First-principles data

compound  case  functional  remark  total ionisation cross section σ_ion for 100 eV electrons [Å²]  total ionisation cross section σ_ion for 200 eV electrons [Å²]  total ionisation cross section σ_ion for 500 eV electrons [Å²]  total ionisation cross section σ_ion for 1000 eV electrons [Å²]
gaseous GeH2FCl  name: chlorofluorogermane  binary-encounter-Bethe (BEB) theory on Hartree-Fock orbitals with an ωB97M-V threshold  not checked against measurements  7.25  5.84  3.48  2.12